DFT results

## Li2MnTeO6 [R-3]
r²SCAN results
magnetic moment: 0.00 μB per atom

## Ca2YH7 [#44]
r²SCAN results
density: 2.63 g/cm³
energy above competing phases: 48 meV/atom
cohesive energy: 3.10 eV/atom

## LiGaSe2 [Pna21]
r²SCAN results
density: 4.16 g/cm³
energy above competing phases: -81 meV/atom
cohesive energy: 3.42 eV/atom
lab value: density = 4.24 g/cm³ (single crystal, calculated from X-ray cell)

## SrCaTc2O6 [Pmn21]
r²SCAN results
volume: 12.0 Å³ per atom

## TaI2Br3 [#12]
r2SCAN+rVV10 results
volume: 34.3 Å³ per atom

## cubic perovskite KPaO3
r²SCAN results
magnetic moment: 0.00 μB per atom

## Rb2AgFeF6 [Fm-3m]
GGA-PBE results
magnetic moment: 0.00 μB per atom

## MnCuP [P-62m]
GGA-PBE results
volume: 12.8 Å³ per atom